[PBE] C54 TiSi2 (space group Fddd): DOS within ~0.2 eV of EF = 0.363 states/eV per atom
[r2SCAN] IrPd (space group R3̄m, #166): DOS within ~0.2 eV of EF = 1.202 states/eV per atom, average Fermi velocity = 4.815 10⁵ m/s
[r2SCAN] As₂Co₂Sr (space group I4/mmm, #139): DOS within ~0.2 eV of EF = 0.932 states/eV per atom
[RPBE] AsPTa₂ (space group Imm2, #44), (010) facet, slab thickness = 10.2 Å: DOS within ~0.2 eV of EF = 0.512 states/eV per atom